When Rb3Li2MgF9 (space group P-3m1) is calculated with HSE06, the calculated energy band gap is 0.0 eV.